Simulation summary

Fe4Se3S, sheet
functional: MACE-MPA-0 (machine-learned potential)
remark: doubtful: the cell and its end members may not have kept one structure
mixing energy relative to isostructural FeS and FeSe sheets: 7.986 meV per atom